Simulation summary

- Zr3SSe5 [P3m1, trigonal]: rVV10 calculated VBM–CBM gap 0.33 eV
- zirconium germanide (Zr2Ge) [P4/nmm, tetragonal]: HSE06 calculated VBM–CBM gap 0.00 eV
- MnCs2I5Br [I4mm, tetragonal]: PBEsol calculated VBM–CBM gap 0.00 eV
- CdAg2GeS4 [I-4, tetragonal]: HSEsol calculated VBM–CBM gap 1.83 eV; vs lab value: CdAg2GeS4 (orthorhombic): band gap 2.32 eV